half-Heusler LiZnAs (F-43m)
functional: DFT-LDA
cell volume per atom: 16.3 Å³/atom

CdNbNi<sub>6</sub> (P4/mmm)
functional: PET-OMat-S (machine-learned potential)
lowest optical phonon frequency at Γ (imaginary shown as negative): 108.9 cm-1